First-principles data

amorphous InGaZnO4 with a surface OH density of 6.9 nm⁻², band of the O-H stretch of OH bonded to Ga (one mode per cell) at the reacting site before the step O-H* + MoO2Cl2 → O-MoO2Cl* + HCl, 1.2 nm² cell; r2SCAN+rVV10 (remark: not checked against measurements; one small patch, and a learned potential made the glass); IR band intensity per simulation cell (electric field along the surface normal) 7.9 km/mol